Calculated properties

crystal; space group; method; remark; result
hexagonal lithium aluminum layered double hydroxide chloride; -; HSE06; -; calculated band-gap energy (incl. SOC) 6.67 eV
B6CaO18SnSr6; R-3, No. 148; r2SCAN shifted to the HSE06 gap; -; "photon energy hν at the 1 per micron onset of direct absorption 6.35 eV; calculated blueshift of the absorption onset from the bandgap 0.47 eV; photon energy hν at the 10 per micron onset of direct absorption 7.27 eV; direct-transition absorption coefficient α(589 nm) 0.00 per μm; limiting efficiency of a 0.5-micrometre-thick solar cell based on the direct absorption spectrum 0.0 %"
CrCoNiGa; F-43m; r²SCAN; -; "⟨V_Bader⟩(Cr) 10.2 Å3; ⟨V_Bader⟩(Co) 12.3 Å3; ⟨V_Bader⟩(Ni) 12.6 Å3; ⟨V_Bader⟩(Ga) 12.0 Å3"
AuInZr; P6_3mc, No. 186; r²SCAN; -; "shortest Au–In bond length 2.73 Å; shortest Zr–Au bond length 2.89 Å"
Y4Zr3O12; P1; GW (G0W0@r2SCAN); -; calculated band gap 6.51 eV
BRhRu2Zr; P4/mmm, No. 123; r²SCAN; -; resistivity–mean free path product along the worst axis 20.2 ×10⁻¹⁶ Ω m²
CPtZr3; Cmcm, No. 63; r²SCAN; metallic, and in good metals electrons carry most of the heat; "Pugh's ratio B/G 2.05; longitudinal speed of sound 5.48 km/s; transverse elastic wave velocity v_t 2.98 km/s; average sound velocity 3.33 km/s; T_Debye 380 K; minimum lattice contribution to the thermal conductivity 0.94 W m-1 K-1"
KPb2Rb3Zn2; Pm, No. 6; r²SCAN; -; "density-of-states mass of conduction electrons 0.48 m₀; 300 K effective density of conduction-band states N_C 8.3e+18 cm⁻³; E_CB2 − E_CB1 0.06 eV; hole effective mass m_h* 1.2 m₀; DOS effective mass m*_DOS (holes) 1.5 m₀; valence band effective density of states N_v at 300 K 4.7e+19 cm⁻³"
cadmium mercury tetrathiocyanate (HgCd(SCN)4); I-4, No. 82; r²SCAN; -; enthalpy of formation 0.15 eV/atom
Sr2UF8; C2/m; HSE06; -; calculated band gap 3.74 eV
Na3Pa2Te6Th; P-1, No. 2; r2SCAN+rVV10; -; "net magnetization 0.15 T; spin polarization ratio at the Fermi level 56 %"
CN3O4Y8; R-3m, No. 166; r²SCAN; -; "ε_2 at 3 eV excluding the intraband (Drude) term 1.9; ε_2 at 5 eV excluding the intraband (Drude) term 2.8"
C10H5N3O2; Pna2_1, No. 33; r2SCAN+rVV10; -; "shortest C–H bond length 1.08 Å; shortest C–N bond length 1.16 Å; shortest O–N bond length 1.22 Å; shortest C–C distance 1.37 Å"
At5CuLi4; R3m, No. 160; r2SCAN+rVV10; -; energy separation ΔE to the next valence band 0.00 eV
In3RhSc4; P4/mmm, No. 123; r²SCAN; -; "occupation n_5p per In atom 2.5; occupied In 5p band center relative to the Fermi level -2.58 eV"
Cu3Ge4La2Sn; P-4m2, No. 115; r²SCAN; -; "V_zz(La) 3.67 ×10²¹ V/m²; EFG asymmetry (La) 0.76; magnitude of C_Q(La) 18.3 MHz; highest ν_NQR(La) 3.68 MHz; V_zz(Sn) -11.8 ×10²¹ V/m²; EFG asymmetry (Sn) 0.00"